Calculated properties

1. CsAgHBr3 [C2/m]: r2SCAN+rVV10 n-type DOS effective mass 0.56 m0, conduction-band effective DOS at 300 K 1e+19 per cm³, energy separation between the two lowest conduction bands 1.13 eV, m<sub>h</sub>* 1.6 m0, m<sub>dh</sub>* 2.5 m0, effective density of states in the valence band at 300 K 1e+20 per cm³
2. NaAgC5O5·2H2O [Pbcm]: r2SCAN+rVV10 n-type DOS effective mass 5.4 m0, conduction-band effective DOS at 300 K 3.1e+20 per cm³, energy separation between the two lowest conduction bands 0.00 eV, m<sub>h</sub>* 4.0 m0, m<sub>dh</sub>* 5.9 m0, effective density of states in the valence band at 300 K 3.6e+20 per cm³
3. K2RuBr2F4 [C2/m]: r2SCAN n-type DOS effective mass 6.5 m0, conduction-band effective DOS at 300 K 4.2e+20 per cm³, separation between the lowest conduction band and the next one of the same spin 0.28 eV, energy separation to the opposite-spin conduction band minimum 1.06 eV, m<sub>h</sub>* 3.5 m0, m<sub>dh</sub>* 2.5 m0
4. YCrO<sub>4</sub> [#14]: r2SCAN+U n-type DOS effective mass 7.2 m0, conduction-band effective DOS at 300 K 4.8e+20 per cm³, separation between the lowest conduction band and the next one of the same spin 0.00 eV, energy separation to the opposite-spin conduction band minimum 0.91 eV, m<sub>h</sub>* 3.7 m0, m<sub>dh</sub>* 5.6 m0
5. TlIn2AlF6 [P-1]: r2SCAN n-type DOS effective mass 0.84 m0, conduction-band effective DOS at 300 K 1.9e+19 per cm³, energy separation between the two lowest conduction bands 1.26 eV, m<sub>h</sub>* 1.1 m0, m<sub>dh</sub>* 2.8 m0, effective density of states in the valence band at 300 K 1.2e+20 per cm³
6. BaLaCuO<sub>3</sub> [#63]: r2SCAN n-type DOS effective mass 3.9 m0, conduction-band effective DOS at 300 K 1.9e+20 per cm³, energy separation between the two lowest conduction bands 0.44 eV, m<sub>h</sub>* 3.9 m0, m<sub>dh</sub>* 11 m0, effective density of states in the valence band at 300 K 9.1e+20 per cm³
7. CdZnS<sub>2</sub> [#160]: r2SCAN n-type DOS effective mass 0.18 m0, conduction-band effective DOS at 300 K 1.9e+18 per cm³, energy separation between the two lowest conduction bands 1.71 eV, m<sub>h</sub>* 0.79 m0, m<sub>dh</sub>* 1.8 m0, effective density of states in the valence band at 300 K 5.9e+19 per cm³
8. Sr3Y2Ge3O12 [Ia-3d]: r2SCAN n-type DOS effective mass 0.42 m0, conduction-band effective DOS at 300 K 6.9e+18 per cm³, energy separation between the two lowest conduction bands 1.63 eV, m<sub>h</sub>* 4.2 m0, m<sub>dh</sub>* 6.9 m0, effective density of states in the valence band at 300 K 4.6e+20 per cm³
9. Tl<sub>2</sub>VTe<sub>3</sub>O<sub>12</sub> [#166]: r2SCAN n-type DOS effective mass 2.7 m0, conduction-band effective DOS at 300 K 1.1e+20 per cm³, separation between the lowest conduction band and the next one of the same spin 0.15 eV, m<sub>h</sub>* 24 m0, m<sub>dh</sub>* 17 m0, effective density of states in the valence band at 300 K 1.8e+21 per cm³
10. KAlWO5 [C2/c]: r2SCAN n-type DOS effective mass 4.9 m0, conduction-band effective DOS at 300 K 2.7e+20 per cm³, energy separation between the two lowest conduction bands 0.14 eV, m<sub>h</sub>* 4.5 m0, m<sub>dh</sub>* 7.7 m0, effective density of states in the valence band at 300 K 5.3e+20 per cm³
11. colquiriite-type LiCaNiF<sub>6</sub>: r2SCAN+U n-type DOS effective mass 16 m0, conduction-band effective DOS at 300 K 1.7e+21 per cm³, separation between the lowest conduction band and the next one of the same spin 1.42 eV, m<sub>h</sub>* 13 m0, m<sub>dh</sub>* 16 m0, effective density of states in the valence band at 300 K 1.6e+21 per cm³
12. C<sub>16</sub>H<sub>20</sub>N<sub>2</sub>O [#5]: r2SCAN+rVV10 n-type DOS effective mass 4.5 m0, conduction-band effective DOS at 300 K 2.4e+20 per cm³, energy separation between the two lowest conduction bands 0.03 eV, m<sub>h</sub>* 40 m0, m<sub>dh</sub>* 14 m0, effective density of states in the valence band at 300 K 1.3e+21 per cm³
13. C<sub>16</sub>H<sub>8</sub>S<sub>4</sub>Se<sub>4</sub> [#2]: r2SCAN+rVV10 n-type DOS effective mass 2.5 m0, conduction-band effective DOS at 300 K 9.9e+19 per cm³, energy separation between the two lowest conduction bands 0.08 eV, m<sub>h</sub>* 4.5 m0, m<sub>dh</sub>* 5.7 m0, effective density of states in the valence band at 300 K 3.4e+20 per cm³
14. Li<sub>2</sub>CoGeO<sub>4</sub> [#7]: r2SCAN+U n-type DOS effective mass 0.47 m0, conduction-band effective DOS at 300 K 8.2e+18 per cm³, separation between the lowest conduction band and the next one of the same spin 0.81 eV, m<sub>h</sub>* 39 m0, m<sub>dh</sub>* 16 m0, effective density of states in the valence band at 300 K 1.7e+21 per cm³
15. PbLu<sub>2</sub>F<sub>8</sub> [#12]: r2SCAN n-type DOS effective mass 1.2 m0, conduction-band effective DOS at 300 K 3.4e+19 per cm³, energy separation between the two lowest conduction bands 1.33 eV, m<sub>h</sub>* 7.0 m0, m<sub>dh</sub>* 15 m0, effective density of states in the valence band at 300 K 1.5e+21 per cm³
16. BaAlSi<sub>4</sub>O<sub>3</sub>N<sub>5</sub> [#36]: r2SCAN n-type DOS effective mass 0.63 m0, conduction-band effective DOS at 300 K 1.3e+19 per cm³, energy separation between the two lowest conduction bands 0.94 eV, m<sub>h</sub>* 7.9 m0, m<sub>dh</sub>* 11 m0, effective density of states in the valence band at 300 K 8.6e+20 per cm³
17. Na<sub>3</sub>OsO<sub>5</sub> [#152]: r2SCAN n-type DOS effective mass 18 m0, conduction-band effective DOS at 300 K 1.9e+21 per cm³, separation between the lowest conduction band and the next one of the same spin 0.00 eV, m<sub>h</sub>* 43 m0, m<sub>dh</sub>* 18 m0, effective density of states in the valence band at 300 K 1.9e+21 per cm³
18. Tl<sub>3</sub>VS<sub>4</sub> [#217]: r2SCAN+rVV10 n-type DOS effective mass 5.9 m0, conduction-band effective DOS at 300 K 3.6e+20 per cm³, energy separation between the two lowest conduction bands 0.08 eV, m<sub>h</sub>* 1.7 m0, m<sub>dh</sub>* 6.3 m0, effective density of states in the valence band at 300 K 4e+20 per cm³
19. alpha-metaboric acid (H<sub>3</sub>B<sub>3</sub>O<sub>6</sub>): r2SCAN+rVV10 n-type DOS effective mass 0.57 m0, conduction-band effective DOS at 300 K 1.1e+19 per cm³, energy separation between the two lowest conduction bands 1.11 eV, m<sub>h</sub>* 3.7 m0, m<sub>dh</sub>* 15 m0, effective density of states in the valence band at 300 K 1.4e+21 per cm³
20. Rb2Tl3NpO6 [C2/m]: r2SCAN n-type DOS effective mass 38 m0, conduction-band effective DOS at 300 K 5.8e+21 per cm³, energy separation between the two lowest conduction bands 0.66 eV, m<sub>h</sub>* 1.2 m0, m<sub>dh</sub>* 1.3 m0, effective density of states in the valence band at 300 K 3.6e+19 per cm³
21. MgCo2O4 [Fd-3m]: r2SCAN+U n-type DOS effective mass 3.3 m0, conduction-band effective DOS at 300 K 1.5e+20 per cm³, energy separation between the two lowest conduction bands 0.00 eV, m<sub>h</sub>* 4.6 m0, m<sub>dh</sub>* 19 m0, effective density of states in the valence band at 300 K 2.1e+21 per cm³
22. CsK3Cu2As2 [Pm]: r2SCAN+rVV10 n-type DOS effective mass 0.41 m0, conduction-band effective DOS at 300 K 6.5e+18 per cm³, energy separation between the two lowest conduction bands 0.63 eV, m<sub>h</sub>* 4.5 m0, m<sub>dh</sub>* 6.3 m0, effective density of states in the valence band at 300 K 4e+20 per cm³
23. RbAl(SO<sub>4</sub>)<sub>2</sub> [#12]: r2SCAN n-type DOS effective mass 0.54 m0, conduction-band effective DOS at 300 K 9.9e+18 per cm³, energy separation between the two lowest conduction bands 1.44 eV, m<sub>h</sub>* 3.5 m0, m<sub>dh</sub>* 7.3 m0, effective density of states in the valence band at 300 K 5e+20 per cm³
24. CsLiVCl<sub>6</sub> [#149]: r2SCAN+U+rVV10 n-type DOS effective mass 12 m0, conduction-band effective DOS at 300 K 1.1e+21 per cm³, separation between the lowest conduction band and the next one of the same spin 0.00 eV, energy separation to the opposite-spin conduction band minimum 0.85 eV, m<sub>h</sub>* 13 m0, m<sub>dh</sub>* 7.9 m0
25. Ba<sub>3</sub>(BO<sub>3</sub>)<sub>2</sub> [#58]: r2SCAN n-type DOS effective mass 0.64 m0, conduction-band effective DOS at 300 K 1.3e+19 per cm³, energy separation between the two lowest conduction bands 0.06 eV, m<sub>h</sub>* 2.7 m0, m<sub>dh</sub>* 2.8 m0, effective density of states in the valence band at 300 K 1.2e+20 per cm³
26. TlSnCl<sub>3</sub> [#63]: r2SCAN+rVV10 n-type DOS effective mass 0.61 m0, conduction-band effective DOS at 300 K 1.2e+19 per cm³, energy separation between the two lowest conduction bands 0.41 eV, m<sub>h</sub>* 0.65 m0, m<sub>dh</sub>* 1.2 m0, effective density of states in the valence band at 300 K 3.1e+19 per cm³
27. Zn<sub>2</sub>Fe<sub>3</sub>RhO<sub>8</sub> [#166]: r2SCAN+U n-type DOS effective mass 5.4 m0, conduction-band effective DOS at 300 K 3.2e+20 per cm³, separation between the lowest conduction band and the next one of the same spin 0.00 eV, m<sub>h</sub>* 5.4 m0, m<sub>dh</sub>* 14 m0, effective density of states in the valence band at 300 K 1.4e+21 per cm³
28. RbC2N3 [P21/c]: r2SCAN n-type DOS effective mass 8.7 m0, conduction-band effective DOS at 300 K 6.4e+20 per cm³, energy separation between the two lowest conduction bands 0.00 eV, m<sub>h</sub>* 14 m0, m<sub>dh</sub>* 13 m0, effective density of states in the valence band at 300 K 1.2e+21 per cm³
29. SrPdPuO<sub>6</sub> [#163]: r2SCAN n-type DOS effective mass 24 m0, conduction-band effective DOS at 300 K 3e+21 per cm³, separation between the lowest conduction band and the next one of the same spin 0.00 eV, m<sub>h</sub>* 44 m0, m<sub>dh</sub>* 18 m0, effective density of states in the valence band at 300 K 2e+21 per cm³
30. Rb<sub>2</sub>CuZnF<sub>6</sub> [#139]: r2SCAN n-type DOS effective mass 18 m0, conduction-band effective DOS at 300 K 1.9e+21 per cm³, separation between the lowest conduction band and the next one of the same spin 2.68 eV, m<sub>h</sub>* 2.7 m0, m<sub>dh</sub>* 2.9 m0, effective density of states in the valence band at 300 K 1.3e+20 per cm³
31. C<sub>6</sub>H<sub>14</sub>N<sub>8</sub>NiO<sub>2</sub> [#14]: r2SCAN+rVV10 n-type DOS effective mass 2.2 m0, conduction-band effective DOS at 300 K 8.1e+19 per cm³, energy separation between the two lowest conduction bands 0.01 eV, m<sub>h</sub>* 9.9 m0, m<sub>dh</sub>* 14 m0, effective density of states in the valence band at 300 K 1.3e+21 per cm³
32. high tridymite (SiO<sub>2</sub>): r2SCAN n-type DOS effective mass 0.61 m0, conduction-band effective DOS at 300 K 1.2e+19 per cm³, energy separation between the two lowest conduction bands 1.79 eV, m<sub>h</sub>* 2.1 m0, m<sub>dh</sub>* 9.7 m0, effective density of states in the valence band at 300 K 7.5e+20 per cm³